Simulation summary

With EAM (force field), we obtain for cubic TiCoPtAl (space group F-43m) (uniaxial strain ∥ [001]: -2.4%) an atomic volume of 14.9 A^3/atom.

With MACE-MPA-0 (machine-learned potential), we obtain for orthorhombic Hf2Zr4CoSn2 (space group Amm2) a ΔH_f of -0.40 eV atom⁻¹.

With MACE-MPA-0 (machine-learned potential), we obtain for orthorhombic Ti7CoCu8 (space group Pmm2) (remark: without LO-TO splitting) a highest Γ-point phonon frequency of 292 cm⁻¹.

With PET-OMAD-S (machine-learned potential), we obtain for hexagonal Zr4AuHgC2 (space group P-6m2) a lowest optical-branch frequency at the BZ center (negative for an imaginary mode) of 46.07 cm⁻¹.

Calculations on InAl5PSb5 (space group P3m1) with GGA-PBEsol yield a ΔH_f of -0.12 eV atom⁻¹.

With SevenNet-l3i5 (machine-learned potential), we obtain for trigonal Sn4CGe3 (space group P3m1) an atomic volume of 26.0 A^3/atom.

With vdW-DF-cx, we obtain for triclinic C16H10CdN4O2 (space group P-1) a m_h* (harmonic average over directions) of 2.505 m₀.

With PET-OMat-S (machine-learned potential), we obtain for cubic Mg3Cu3P4 (space group P-43m) a ΔH_f of -0.19 eV atom⁻¹.

Calculations on tetragonal CoCuAl (space group I4mm) with MACE-MPA-0 (machine-learned potential) yield a stiffness matrix element C44 of 112.7 GPa, a Hill-averaged Poisson ratio of 0.314, a longitudinal wave speed c_L in a polycrystal of 5.813 km s⁻¹, a transverse sound velocity v_t of the polycrystalline aggregate of 3.028 km s⁻¹ and an elastic Debye temperature θ_D of 442.9 K.

With r²SCAN, we obtain for orthorhombic BaPdPt2O6 (space group Cmmm) an elastic Debye temperature θ_D of 340.1 K.

With r²SCAN, we obtain for orthorhombic Ag3Cu3Ga2 (space group Pmmm) (lattice parameters set to Pd3Cu3Ga2 values) a bulk modulus K of 183 GPa.

Calculations on tetragonal CrW2CN2 (space group I4/mmm) with HSE yield an atomic volume of 9.6 A^3/atom.

With HSE, we obtain for rhombohedral VW (space group R-3m) an atomic volume of 14.9 A^3/atom.

Calculations on cubic HfFe4Zr (space group F-43m) (uniaxial strain ∥ [001]: -1%) with GAM yield a mean density of states in a window of roughly ±0.2 eV centred on E_F of 0.552 states/eV per atom, a spin polarization ratio near the Fermi energy of 0.13 % and a largest on-site spin moment of 2.201 μB.

Calculations on triclinic C6Al2Cl10N2S4 (space group P-1) (under 1.5 GPa) with LDA yield a m_h* (harmonic average over directions) of 2.726 m₀.

With GGA-PBEsol, we obtain for NbMo6 (space group R-3m) a mean density of states in a window of roughly ±0.2 eV centred on E_F of 0.518 states/eV per atom.